First-principles data

crystal; system; functional; remark; spin-up minus spin-down s-electron count in the atomic PAW sphere [electrons]; p-electron spin moment of the atom within its PAW sphere [electrons]; d-orbital spin population in the atom's PAW sphere [electrons]
non-crystalline InGaZnO₄; "In atom (neighbours O at 2.11, 2.16, 2.22 and 2.27 Å; nearest metal In at 3.14 Å; 2.07 Å from the defect) with the most spin in its sphere at an O vacancy (charge +1; the missing O was bonded to 2 In and 2 Zn; nearest metals In at 2.1 Å, Zn at 2.4 Å, In at 2.4 Å, Zn at 2.8 Å and Zn at 3.8 Å)"; LAK on r2SCAN geometries; "a learned potential made the glass; it may ionize in a larger cell; this form is never the stable one in HSE06"; 0.149; 0.050; 0.000